Crystal & Space group & Functional & Calculated band gap in the photodiode [eV] \\
\hline
CuLuSrS3 & Cmcm & HSE06, with r2SCAN's spin-orbit correction & 2.23 \\
Sr7GeN6 & Pbcn & HSE06, with r2SCAN's spin-orbit correction & 2.15 \\